Calculated properties

| Compound | Case | Functional | Remark | Result |
|---|---|---|---|---|
| Na at an W site in a-W36Si14N50 | mean over sites | DFT (r2SCAN) | not checked against measurements; a learned potential made the glass; only 1 site gave a value; sites were chosen for an easy hop of the host's atom | Eb(solute–V_W), neighbouring pair, positive for attraction 0.52 eV; ΔQ relative to W self-diffusion (ΔEm − Eb, vacancy mechanism, Eb > 0 for attraction) -0.90 eV |
| Zr at an W site in a-W39Si23N38 | mean over sites | PBEsol on r2SCAN geometries | not checked against measurements; a learned potential made the glass; some hops don't start from their lowest state; sites were chosen for an easy hop of the host's atom | Eb(solute–V_W), neighbouring pair, positive for attraction -0.10 eV; Em (hop into adjacent W vacancy) 0.80 eV; ΔQ relative to W self-diffusion (ΔEm − Eb, vacancy mechanism, Eb > 0 for attraction) -0.53 eV |